| Compound | Symmetry | System | Method | Remark | Result |
|---|---|---|---|---|---|
| rhombohedral BaTiO3 | - | +1% axial strain in the [11-20] direction | PET-OMat-S (machine-learned potential) | - | strain-induced change in total energy 0.207 meV atom⁻¹; applied uniaxial stress (σ > 0 for tension) 0.190 GPa |
| Al2PAs | P3m1 | -1.5% uniaxial strain along [0001] | SevenNet-0+D3(BJ) (machine-learned potential) | - | strain-induced change in total energy 1.671 meV atom⁻¹; applied uniaxial stress (σ > 0 for tension) -1.613 GPa |
| Al1 Ga1 N1 P1 | P3m1, trigonal | +1.5% axial strain in the [0001] direction | r2SCAN meta-GGA | - | strain-induced change in total energy 2.523 meV atom⁻¹; applied uniaxial stress (σ > 0 for tension) 3.641 GPa |
| D022 VAl3 | I4/mmm | -1.6% uniaxial strain along [100] | MACE-MPA-0 (machine-learned potential) | - | strain-induced change in total energy 0.990 meV atom⁻¹; applied uniaxial stress (σ > 0 for tension) -1.413 GPa |
| In3 Ru1 | P42/mnm, tetragonal | +1.6% axial strain in the [110] direction | MACE-MPA-0 (machine-learned potential) | - | strain-induced change in total energy 2.174 meV atom⁻¹; applied uniaxial stress (σ > 0 for tension) 1.908 GPa |
| MgY3N | Pm-3m | +1.5% biaxial strain in the (001) plane | GGA-PBEsol | - | strain-induced change in total energy 4.296 meV atom⁻¹; avg. in-plane stress (+ = tension) 1.948 GPa |
| MgCdPt2In2 | P-4m2 | +2% biaxial strain in the (001) plane, other dimensions held | GGA-PBEsol | doubtful | strain-induced change in total energy 10.51 meV atom⁻¹ |
| Cu2HgSnTe4 | I-42m | +2.25% biaxial strain in the (001) plane, other dimensions held | PET-MAD-S 1.6 (machine-learned potential) | - | strain-induced change in total energy 9.346 meV atom⁻¹; avg. in-plane stress (+ = tension) 2.093 GPa |